DFT results

PET-MAD-S 1.6 (machine-learned potential) predicts that monoclinic In2TiF6 [C2/m] (under +4.5% shear between [001] and [010]) has an energy relative to the unstrained cell of 0.210 meV/atom and a shear stress of 0.062 GPa.